Simulation summary

berthierite (FeSb2S4) by optB86b-vdW → magnetization M 0.0 Bohr magnetons per atom